Simulation summary

crystal; space group; system; method; remark; result
orthorhombic ordered W0.75Mo0.25S2; Imm2, orthorhombic; ε_biax = +0.8% in the (010) plane; GFN1-xTB (tight binding); doubtful; m_h* (harmonic average over directions) 1.004 mₑ
orthorhombic Zr2TiPb3O9; Cmmm, orthorhombic; 3 GPa; PBEsol; doubtful; m_h* (harmonic average over directions) 0.468 mₑ
GeSi3C3Sn; C2; +1.5% biaxial strain in the (001) plane; PBEsol; doubtful: the gap is so narrow that the bands may be inverted; m_h* (harmonic average over directions) 0.463 mₑ
GaAlP2; Pmc21; -; PBE; -; m_h* (harmonic average over directions) 0.341 mₑ
monoclinic NbTaK2O6; Pm, monoclinic; (001) biaxial strain, ε_∥ = -4.5%, ε_⊥ = 0; PBE; doubtful; m_h* (harmonic average over directions) 1.354 mₑ
rhombohedral LiAgCl2; R-3m, rhombohedral; -; PBEsol; -; m_h* (harmonic average over directions) 0.965 mₑ
rhombohedral SnZrPb2O6; R3m, rhombohedral; -; LDA; -; m_h* (harmonic average over directions) 0.816 mₑ
monoclinic ZnCdMg2S4; Cm, monoclinic; -; PBEsol; -; "m_h* (harmonic average over directions) 0.500 mₑ; Hill shear modulus 20.06 GPa; Young's modulus E in the Hill approximation 54.41 GPa; Poisson's ratio (Voigt–Reuss–Hill average) 0.356; longitudinal sound speed in the polycrystalline material 5.208 km s⁻¹"
NaCuTaNbO6; R3; -; LDA; doubtful; m_h* (harmonic average over directions) 3.492 mₑ
monoclinic ordered Mo0.5W0.5Te2; C2/m, monoclinic; +1.2% uniaxial strain parallel to [010]; LDA; -; m_h* (harmonic average over directions) 1.288 mₑ
trigonal ordered AlAs0.5Sb0.5; P3m1, trigonal; +1% uniaxial strain parallel to [0001]; r2SCAN; -; m_h* (harmonic average over directions) 0.245 mₑ
LuYAl2O6; P4/mmm; at 4.5 GPa; PBEsol; -; m_h* (harmonic average over directions) 0.724 mₑ
monoclinic AlScY6N8; P2/m, monoclinic; -; LAK; -; m_h* (harmonic average over directions) 0.410 mₑ
trigonal Mo2W2Se7Te; P3m1, trigonal; -; PBE+D3(BJ); -; "m_h* (harmonic average over directions) 1.231 mₑ; Hill shear modulus 42.74 GPa; Young's modulus E in the Hill approximation 102.1 GPa; elastic tensor component C11 186.8 GPa; elastic tensor component C12 37.27 GPa"
hexagonal AlNaSiO4; P6_3, hexagonal; -; mBJ; doubtful; m_h* (harmonic average over directions) 2.551 mₑ
Sr3HfTiO7; I4mm; +1% biaxial strain in the (110) plane; PBEsol; -; "m_h* (harmonic average over directions) 1.409 mₑ; E_strain 2.163 meV per atom; mean in-plane normal stress in the tension-positive convention 2.710 GPa"